Calculated properties

## orthorhombic FrBCl₄ [Pmn2₁]
r²SCAN+rVV10 results
number of electrons in occupied 2p states per B atom: 2.1
number of electrons in occupied 3p states per Cl atom: 5.3
occupied Cl 3p band center relative to the valence band maximum: -1.52 eV

## MoTe4Br [P-1]
r²SCAN+rVV10 results
density of states effective mass of holes: 1.7 mₑ
effective density of states in the valence band at 300 K: 5.6e+19 cm^-3
VB1–VB2 splitting: 0.26 eV

## triclinic K₂SrAsS₄ [P1]
r²SCAN + spin-orbit coupling results
valence-band spin splitting: 10 meV
conduction-band spin splitting: 5 meV

## monoclinic La₂AgIn₂ [C2/m]
DFT (r2SCAN) results
ΔEf: -0.56 eV atom⁻¹

## tetragonal SrCaZn₂Bi₄ [I4mm]
r²SCAN+rVV10 results
elastic constant C11: 87.7 GPa
elastic constant C12: 37.3 GPa
elastic constant C13: 23.9 GPa
elastic constant C33: 44.9 GPa
elastic constant C44: 15.0 GPa
elastic constant C66: 34.9 GPa

## cubic Y₁₂Co₆Pb [Im-3]
DFT (r2SCAN) results
magnetization: 0.013 T
electron spin polarisation at εF: 3 %

## Hf8C2N3 [C2/m]
DFT (r2SCAN) results
R at λ = 450 nm: 38 %
R at λ = 550 nm: 45 %
R at λ = 633 nm: 48 %
R at λ = 650 nm: 48 %

## rhombohedral MgSbF₆ [R-3]
DFT (r2SCAN) results
theoretical VBM–CBM gap: 0.36 eV

## Sr2CuZn4Si3 [P-4m2]
DFT (r2SCAN) results
DOS(EF): 0.28 per eV per atom

## orthorhombic Hf₃SnB [Cmcm]
DFT (r2SCAN) results
bulk modulus K: 132 GPa

## monoclinic La₆Ge₂PTe₃ [C2/m]
r²SCAN+rVV10 results
R at λ = 450 nm: 34 %
R at λ = 550 nm: 31 %
R at λ = 633 nm: 28 %
R at λ = 650 nm: 28 %

## Eu4AsSe3 [I4/mmm]
r²SCAN+rVV10 results
mean Bader atomic volume of europium: 20.1 Å^3
mean Bader atomic volume of arsenic: 37.4 Å^3
mean Bader atomic volume of selenium: 35.0 Å^3

## orthorhombic Fe₄Te₃Se [Imm2]
r²SCAN+rVV10 results
Fe-site μ_spin magnitude (incl. SOC): 3.06 μ_B

## tetragonal ZnAlBS₄ [I-4]
DFT (r2SCAN) results
shear modulus: 36.4 GPa
E-modulus: 92.7 GPa
Poisson coefficient: 0.27
volumetric mass density: 2.93 g cm⁻³
bulk modulus (K): 68.2 GPa
universal anisotropy index A^U: 1.2

## tetragonal Cu₂Ga₃Al [P-4m2]
DFT (r2SCAN) results
avg. Im ε_inter for λ from 800 to 2500 nm: 25

## NpAl3 [Pm-3m]
DFT (r2SCAN) results
number of electrons in occupied 6d states per Np atom: 3.4
mean energy of the filled neptunium 6d states measured from the Fermi level: -2.60 eV
number of electrons in occupied 5f states per Np atom: 4.0
mean energy of the filled neptunium 5f states measured from the Fermi level: -1.08 eV
number of electrons in occupied 3p states per Al atom: 1.8
mean energy of the filled aluminum 3p states measured from the Fermi level: -2.84 eV

## monoclinic Ge₃As₂P [C2/m]
r²SCAN+rVV10 results
bulk modulus K: 34 GPa

## tetragonal potassium tetrahydridoborate
DFT (r2SCAN) results
⟨q_Bader⟩(K): 0.86 e
⟨q_Bader⟩(B): 1.80 e
⟨q_Bader⟩(H): -0.67 e

## orthorhombic LaMg₂CrN₄ [Pmn2₁]
DFT (r2SCAN) results
energy above the ground-state hull: 80 meV/atom
E_coh per atom: 4.77 eV atom⁻¹
volumetric mass density: 4.42 g cm⁻³

## tetragonal Zr₅PtZn₄ [P4/mmm]
DFT (r2SCAN) results
free-carrier plasma frequency: 2.81 eV
rms Fermi velocity ⟨v_F²⟩^(1/2): 3.03 ×10⁵ m/s
ρλ: 20.5 ×10⁻¹⁶ Ω m²
minimum plasma energy ħω_p: 1.82 eV
maximum plasma frequency: 3.19 eV
resistivity × MFP along the best axis: 16.6 ×10⁻¹⁶ Ω m²

## hexagonal Mg₆PtAu₂ [P-62m]
DFT (r2SCAN) results
ΔEf: -0.59 eV atom⁻¹

## triclinic RaLuFe₄O₇ [P1]
r²SCAN+U shifted to the HSE06 gap results
n(589 nm) nearly ⊥ bc: 2.17
refractive index at 589 nm in a direction 18° from the b axis: 2.21
principal refractive index at 589 nm (axis inclined 47° to c): 2.44

## orthorhombic NbPS [Immm]
DFT (r2SCAN) results
free-carrier plasma frequency: 2.69 eV
rms Fermi velocity ⟨v_F²⟩^(1/2): 3.20 ×10⁵ m/s
ρλ: 23.3 ×10⁻¹⁶ Ω m²
minimum plasma energy ħω_p: 1.70 eV
maximum plasma frequency: 3.13 eV
resistivity × MFP along the best axis: 18.2 ×10⁻¹⁶ Ω m²

## LaNiCuZn2 [Imm2]
DFT (r2SCAN) results
PDOS(EF) of lanthanum 5d orbitals per eV per atom of La: 0.74
PDOS(EF) of lanthanum 4f orbitals per eV per atom of La: 0.10
PDOS(EF) of nickel 3d orbitals per eV per atom of Ni: 0.41
PDOS(EF) of copper 3d orbitals per eV per atom of Cu: 0.083
PDOS(EF) of zinc 3d orbitals per eV per atom of Zn: 0.009

## orthorhombic Mg₂Pt₅Au [Pbam]
DFT (r2SCAN) results
unscreened Drude plasma energy: 4.64 eV
minimum Drude plasma frequency over polarization directions: 4.28 eV
lowest plasmon excitation energy: 23.29 eV
−ε′/ε″ (633 nm): 0.14
absorptance averaged over the solar spectrum in the opaque limit: 32 %
visible light transmission (VLT) through a 10 nm film: 15 %

## cubic V₃Ru [Fm-3m]
DFT (r2SCAN) results
⟨q_Bader⟩(V): 0.62 e
⟨q_Bader⟩(Ru): -1.85 e

## orthorhombic SrPb₄Se₅ [Immm]
r²SCAN+rVV10 results
energy above the ground-state hull: 6 meV/atom
E_coh per atom: 3.79 eV atom⁻¹
volumetric mass density: 7.43 g cm⁻³
formation energy with SOC: -0.920 eV atom⁻¹

## hexagonal RbNiI₃ [P6₃/mmc]
r²SCAN+U+rVV10 results
volume: 35.8 Å3/atom

## HfZrCoNi [F-43m]
DFT (r2SCAN) results
magnetization: 0.051 T
electron spin polarisation at εF: 9 %

## tetragonal LaY₆In [P4/mmm]
DFT (r2SCAN) results
La-site Vzz: 4.38 ×10²¹ V/m²
La quadrupolar asymmetry parameter ηQ: 0.00
magnitude of the La quadrupole coupling constant: 21.8 MHz
maximum lanthanum nuclear quadrupole resonance (NQR) frequency: 4.68 MHz
In-site Vzz: 3.53 ×10²¹ V/m²
In quadrupolar asymmetry parameter ηQ: 0.00

## hexagonal Ti₃Ni₃Pd [P6₃/m]
DFT (r2SCAN) results
volume: 13.5 Å3/atom

## monoclinic Ti₆Ir₂N [C2/m], 193Ir Mössbauer effect
DFT (r2SCAN) results
δ(Ir) relative to metallic Ir: 1.99 mm/s